Simulation summary

Task: estimate the transition-state theory on optB88-vdW//r²SCAN+rVV10 result for the reaction [C2H5O]* + Hf(NMe2)4 → NMe2* + [C2H5O]Hf(NMe2)3 (Hf(NMe2)4 = tetrakis(dimethylamido)hafnium) at a full inhibitor layer of ethanol (bound by EtOH → C2H5O* + ½ H2; 6.7 per nm²), less one molecule per cell, on clean W(110) surface (1.48 nm² supercell, gas pressure 10 Pa) (remark: not checked against measurements; from a constrained structure, not a true saddle; its electronic state is in doubt; the reference layer relaxed to a lower form; with estimated vibrations).
Answer: log10 of the rate constant of the reaction from the adsorbed state in s⁻¹ (250 °C) -25.8

Q: What does transition-state theory on rev-vdW-DF2//r²SCAN+rVV10 give for the reaction RuCpEt(CO)2 → Ru(C5H5)Et(CO)* + CO (RuCpEt(CO)2 = dicarbonyl(cyclopentadienyl)(ethyl)ruthenium) on amorphous Al2O3 with 7.2 OH per nm² (1.11 nm² cell, gas at 10 Pa) (remark: this method missed its lab check on sticking probabilities; includes a surface proton's move; one patch of a glass that a learned potential made; the slab has a lower form; with estimated vibrations)?
A: The log10 of the rate constant of the reaction from the adsorbed state in s⁻¹ (250 °C) is -6.9.

Task: estimate the transition-state theory on HSE06-D3(BJ)//r²SCAN+rVV10 result for the reaction O-[C4H12NSi]* + HfCl4 → O-HfCl3* + [C4H12NSi]Cl at a full inhibitor layer of bis(dimethylamino)dimethylsilane (bound by SiMe2(NMe2)2 + H* → SiC4H12N* + C2H7N; 2.0 per nm²) on β-Si3N4(0001) with surface group densities of 6.0 nm⁻² (OH) and 6.0 nm⁻² (NH) (1.50 nm² supercell, gas pressure 10 Pa) (remark: not checked against measurements; the slab has a lower form; with estimated vibrations).
Answer: log10 of the rate constant of the reaction from the adsorbed state in s⁻¹ (250 °C) -9.5

Task: estimate the transition-state theory on ωB97M-V//r²SCAN+rVV10 result for the reaction O-[C4H12NSi]* + Ru(EtCp)2 → O-Ru(EtCp)* + [C4H12NSi]EtCp (Ru(EtCp)2 = bis(ethylcyclopentadienyl)ruthenium) at a full inhibitor layer of bis(dimethylamino)dimethylsilane (bound by SiMe2(NMe2)2 + H* → SiC4H12N* + C2H7N; 0.7 per nm²) on SiOCH model surface of methylated a-SiO2 (2.8 Si-CH3/nm², 1.4 OH/nm²) (1.45 nm² supercell, gas pressure 10 Pa) (remark: not checked against measurements; a higher saddle may lie on the way; from a constrained structure, not a true saddle; one patch of a glass that a learned potential made; the slab may have a lower form; with estimated vibrations).
Answer: log10 of the rate constant of the reaction from the adsorbed state in s⁻¹ (250 °C) -25.3

Q: What does transition-state theory on HSE06-D3(BJ)//r²SCAN+rVV10 give for the reaction C3H7Cl2Si* + H2O → C3H8Cl2OSi + H* at a full inhibitor layer of trichloro(propyl)silane (bound by Si(nPr)Cl3 + H* → SiC3H7Cl2* + HCl; 2.5 per nm²) on amorphous HfO2 with 6.7 OH per nm² (1.19 nm² cell, gas at 10 Pa) (remark: r2SCAN+rVV10 missed its lab check on layers' densities and losses; a higher saddle may lie on the way; a lower path may exist; one patch of a glass that a learned potential made; other bonds change too; with estimated vibrations)?
A: The log10 of the rate constant of the reaction from the adsorbed state in s⁻¹ (250 °C) is -3.2.

Q: What does transition-state theory on rev-vdW-DF2//r²SCAN+rVV10 give for the reaction Hf(OtBu)4 → Hf(OtBu)3* + OtBu* (Hf(OtBu)4 = tetrakis(tert-butoxo)hafnium) at a full inhibitor layer of butylphosphonic acid (bound by BuPO3H2 → PC4H10O3* + ½ H2; 5.7 per nm²), less one molecule per cell, on clean Ru(0001) surface (1.57 nm² supercell, gas pressure 10 Pa) (remark: not checked against measurements; a surface atom is drawn up, over an unknown barrier; from a constrained structure, not a true saddle; the reference layer relaxed to a lower form; with estimated vibrations)?
A: The log10 of the rate constant of the reaction from the adsorbed state in s⁻¹ (250 °C) is -66.5.